compound, system, functional, remark, result
antipolar Pbca HfO2 (011) slab in vacuum (5 cation layers), "pristine surface, indexed using lattice parameters 10.0, 5.2 and 5.0 Å", r2SCAN+rVV10, not checked against measurements; it may have no barrier to the lower form; only metastable, "effective coordination number in cation layer 1 (counted from the surface, mean of both faces) 4.9; effective coordination number in cation layer 2 (counted from the surface, mean of both faces) 6.3; effective coordination number in cation layer 3 (counted from the surface, mean of both faces) 7.1"
isolated slab with 12 metal-atom layers built from bulk P42/nmc ZrO2 in the (110) orientation, "pristine surface, indexed using lattice parameters 3.6, 3.6 and 5.2 Å", r2SCAN+rVV10, not checked against measurements; it may have no barrier to the lower form; only metastable, "effective coordination number in cation layer 1 (counted from the surface, mean of both faces) 4.7; effective coordination number in cation layer 2 (counted from the surface, mean of both faces) 6.0; effective coordination number in cation layer 3 (counted from the surface, mean of both faces) 6.7; effective coordination number in cation layer 4 (counted from the surface, mean of both faces) 6.8; effective coordination number in cation layer 5 (counted from the surface, mean of both faces) 6.7; effective coordination number in cation layer 6 (counted from the surface, mean of both faces) 6.7"
a free-standing (101) film of 8 cation layers cut from monoclinic (P21/c) Hf0.5Zr0.5O2, "Hf and Zr in alternate planes, bare", r2SCAN+rVV10, not checked against measurements, "effective coordination number in cation layer 1 (counted from the surface, mean of both faces) 4.8; effective coordination number in cation layer 2 (counted from the surface, mean of both faces) 5.85; effective coordination number in cation layer 3 (counted from the surface, mean of both faces) 6.7; effective coordination number in cation layer 4 (counted from the surface, mean of both faces) 6.6"
substrate-free (100) film of beta-Ga2O3 (C2/m) made up of 6 cationic layers, "indexed on a 12.2 × 3.0 × 5.8 Å cell, 2×1 cell, with 1 × (O added as a peroxide) on each face per 35 Å² cell", r2SCAN+rVV10, not checked against measurements, "effective coordination number in cation layer 1 (counted from the surface, mean of both faces) 4.5; effective coordination number in cation layer 2 (counted from the surface, mean of both faces) 4.9; effective coordination number in cation layer 3 (counted from the surface, mean of both faces) 4.9"
unsupported ultrathin film of rutile-phase SnO2 (P42/mnm) consisting of 4 cation planes parallel to (100), adsorbate-free, r2SCAN+rVV10, not checked against measurements, "effective coordination number in cation layer 1 (counted from the surface, mean of both faces) 4.9; effective coordination number in cation layer 2 (counted from the surface, mean of both faces) 6.0"
freestanding GaN thin film with (100) surfaces and 4 cation layers derived from the Fm-3m rocksalt structure, adsorbate-free, r2SCAN+rVV10, not checked against measurements, "effective coordination number in cation layer 1 (counted from the surface, mean of both faces) 5.0; effective coordination number in cation layer 2 (counted from the surface, mean of both faces) 6.0"
"wurtzite AlN (0001) slab model (space group P63mc, 6 cation layers, no substrate)", "2×2 surface unit cell (33 Å²) with 3 each of NH2⁻ and H⁺ adsorbed on the positive and negative sides, respectively", r2SCAN+rVV10, not checked against measurements, effective coordination number in cation layer 1 (counted from the polarization's positive face) 3.9; effective coordination number in cation layer 2 (counted from the polarization's positive face) 4.0; effective coordination number in cation layer 3 (counted from the polarization's positive face) 4.0; effective coordination number in cation layer 4 (counted from the polarization's positive face) 4.0; effective coordination number in cation layer 5 (counted from the polarization's positive face) 4.0; effective coordination number in cation layer 6 (counted from the polarization's positive face) 3.9
(001) slab in vacuum with 4 cation layers cleaved from bulk α-PbO2-type TiO2 (space group Pbcn), "pristine surface, indexed using lattice parameters 4.5, 5.5 and 4.9 Å", r2SCAN+rVV10, not checked against measurements, "effective coordination number in cation layer 1 (counted from the surface, mean of both faces) 4.2; effective coordination number in cation layer 2 (counted from the surface, mean of both faces) 5.4"